[r2SCAN] zinc-blende gallium phosphide, Na_Ga, defect charge of -2: Na displacement from the ideal lattice site = 0.00 angstrom
[r2SCAN] sapphire (alumina), Na_Al, defect charge of -2: Na displacement from the ideal lattice site = 0.14 angstrom
[r2SCAN] 4H-silicon carbide, Na_Si, 4H, Si(k) site, neutral charge state, 3 unpaired electrons: Na displacement from the ideal lattice site = 0.05 angstrom
[r2SCAN] β-Si3N4 (P63/m), Na on Si's site, charge -3: Na displacement from the ideal lattice site = 0.15 angstrom
[r2SCAN] zinc-blende AlP (F-43m), Na on Al's site, charge -2: Na displacement from the ideal lattice site = 0.01 angstrom
[r2SCAN] β-gallium oxide (No. 12), Na_Ga, Ga_oct site, defect charge -2: Na displacement from the ideal lattice site = 0.04 angstrom